HISS predicts that the (11-20) surface of rhombohedral ordered Mg0.4Cd0.6S [No. 166] (5.6 Å film) has a theoretical minimum direct band gap of 0.849 eV. revTPSS gives the neutral oxygen self-interstitial (O_i) in rhombohedral potassium niobate [No. 160] (35-atom cell) a theoretical largest energy gap near the Fermi level of 2.048 eV and a theoretical energy separation between the highest filled and lowest empty states of 2.048 eV. HSE06 hybrid DFT gives a substitutional zirconium impurity at the strontium site (Zr_Sr) in cubic perovskite strontium ferrate(IV) [No. 221] (25% Zr) a M_tot per cell of 17.98 μ_B and a highest spin moment of any atom of 3.963 μ_B. HSE06 hybrid DFT gives the (001) surface of orthorhombic O5 Ti1 V2 [No. 63] (9.7 Å film) a magnetic moment of 0.50 μ_B/atom. r2SCAN+D3(BJ)-ATM predicts that tetragonal Au1 Ga2 Pt2 [No. 127] has a mean atomic volume of 15.6 Å³/atom. LAK gives a neutral O vacancy (site 6 of 6) in La2YScO6 [Pm] (30-atom cell, from the pure elements) (remark: doubtful: it includes the strain energy of another functional's geometry) a formation energy E_f of 6.71 eV. WC gives the (110) surface of Hf3ZrFe4 [P4/mmm] (11.0 Å film) a work function of 3.88 eV. DFT (PBEsol) gives the (010) surface of Ga5Ge [Cmmm] (6.0 Å film) (remark: doubtful) a work function of 4.50 eV. r2SCAN meta-GGA gives the neutral oxygen interstitial (O_i) in tetragonal Hf1 Ir9 Sc2 [No. 123] (24-atom cell) a density of states N(E) averaged over approximately E_F ± 0.4 eV of 0.717 states/eV per atom. r2SCAN meta-GGA gives a substitutional nitrogen impurity at the oxygen site (N_O) in rhombohedral O3 Ti1 V1 [No. 148] (1 in 24) (remark: doubtful: the moment doesn't fit the electron count, so bands are partly filled on this k-mesh) a theoretical largest energy gap near the Fermi level of 0.448 eV and a theoretical energy separation between the highest filled and lowest empty states of 0.000 eV. r2SCAN meta-GGA gives the (100) surface of tetragonal Ag2 K1 O4 V1 [No. 121] (11.6 Å film) a surface energy of 0.42 J/m^2. r2SCAN+D3(BJ) gives a substitutional barium impurity at the calcium site (Ba_Ca) in orthorhombic Ca1 O4 Ti2 [No. 63] (16.7% Ba) a density of states N(E) averaged over approximately E_F ± 0.4 eV of 0.397 states/eV per atom. r2SCAN meta-GGA predicts that hexagonal Be1 Na1 Sb1 [No. 194] has a ΔH_f of -0.30 eV atom⁻¹. r2SCAN+SOC predicts that tetragonal Ca1 Ge2 Pt1 Si1 [No. 107] has a density of states N(E) averaged over approximately E_F ± 0.2 eV of 0.294 states/eV per atom. DFT (PBEsol) gives Ba3CaAu2O4Cl2 [Pm] an incompressibility of 48 GPa. DFT (PBEsol) predicts that a neutral gold-on-copper antisite (Au_Cu) in triclinic Au10 Ca1 Cu2 [No. 2] (26-atom cell) has a density of states N(E) averaged over approximately E_F ± 0.4 eV of 0.275 states/eV per atom. HISS+SOC gives the (100) surface of tetragonal B2 Pb1 Se4 [No. 97] (7.4 Å film) an electron affinity (EA) of 4.45 eV. HSE06 hybrid DFT predicts that monoclinic Cd2 P3 Sr2 [No. 12] has a theoretical energy band gap of 1.09 eV. DFT (PBEsol) gives the (11-20) surface of alpha-Zr2N2S (7.2 Å film) an electron affinity (EA) of 3.41 eV. r2SCAN+rVV10 predicts that V substituting for Zr in ZrTiSe4 [P2/m] (1 in 4) (remark: doubtful: it includes the strain energy of another functional's geometry) has a substitutional energy of 2.37 eV. DFT-LDA predicts that a two-dimensional (2D) nanosheet of ordered Sn0.5Ge0.5Se has an electron affinity (EA) of 3.74 eV. DFT (PBEsol) gives a substitutional platinum impurity at the aluminum site (Pt_Al) (site 3 of 3) in hexagonal Al5 W1 [No. 182] (1 in 30) a substitutional energy of -1.16 eV. DFT (PBEsol) predicts that tetragonal La5 Mg1 Sc2 [No. 107] has a lattice parameter along the a axis of 6.967 Å and a lattice parameter c of 9.881 Å. HSE06 hybrid DFT gives a neutral germanium-on-carbon antisite (Ge_C) in hexagonal C2 Ge1 In1 Sc4 [No. 187] (32-atom cell, from the pure elements) (remark: doubtful: it includes the strain energy of another functional's geometry) a formation energy E_f of 2.59 eV.